DFT results

cobalt disilicide in Fm3̄m, C atoms randomly occupying interstitial sites, 12.1 for every 100 lattice sites, starting position chosen with an ML potential by r2SCAN on PBEsol geometries (remark: the interstitials may not be on their most stable site; the lattice partly rebuilt itself on relaxing; a cell changed shape, which a film might not allow; not fully relaxed) → change in energy per interstitial if begun instead near sites of Co, with those atoms pushed between the sites 0.20 eV, ΔE/interstitial, DFT-search starting site minus original starting site -0.21 eV